Computed values

gaseous BaI2⁻, doublet, anion of: barium diiodide by ωB97X-D3(BJ) → zero-point energy 0.019 eV
gaseous Mo(PhEt)(CO)2⁻, doublet, anion of: dicarbonyl(ethylbenzene)molybdenum by ωB97X-D3(BJ) → zero-point energy 4.721 eV
gaseous Sb(OEt)⁻, doublet, anion of: ethoxoantimony by ωB97X-D3(BJ) → zero-point energy 1.884 eV
gaseous GaMe3(OH2)⁺, doublet, cation of: aquatrimethylgallium by ωB97X-D3(BJ) → zero-point energy 3.548 eV
gaseous IrH(PF3)2, name: hydridobis(trifluorophosphine)iridium by ωB97X-D3(BJ) → zero-point energy 0.806 eV
gaseous B(CF3)Cl2, name: dichloro(trifluoromethyl)borane by ωB97X-D3(BJ) → zero-point energy 0.577 eV, lowest harmonic wavenumber 20 cm-1, highest harmonic wavenumber 1347 cm-1
gaseous Fe(NO), name: nitrosyliron by ωB97X-D3(BJ) (remark: a ground state's spin is unsure) → zero-point energy 0.164 eV
gaseous B(OEt)2, name: diethoxoboron by ωB97X-D3(BJ) → zero-point energy 3.978 eV
gaseous TaOBr2⁺, singlet, cation of: dibromooxotantalum by ωB97X-D3(BJ) → zero-point energy 0.137 eV
gaseous PtOCl2, name: dichlorooxoplatinum by ωB97X-D3(BJ) (remark: a ground state's spin is unsure) → zero-point energy 0.126 eV
gaseous Ru(C2H4)(CO)4⁺, doublet, cation of: tetracarbonyl(ethylene)ruthenium by ωB97X-D3(BJ) → zero-point energy 2.438 eV
gaseous CHClBrI⁺, doublet, rearranged, cation of: bromochloroiodomethane by ωB97X-D3(BJ) → zero-point energy 0.506 eV, lowest harmonic wavenumber 160 cm-1, highest harmonic wavenumber 3208 cm-1